{"formula": "tetragonal Al3 Ba1 Mg1", "sg": "I4̄m2", "xc": "DFT-HSE06", "formation energy [eV/atom]": -0.24}
{"formula": "La3Y3Zn3Al2Ga", "sg": "Imm2", "xc": "DFT (LDA)", "remark": "doubtful: it includes the strain energy of another functional's geometry", "formation energy [eV/atom]": -0.35}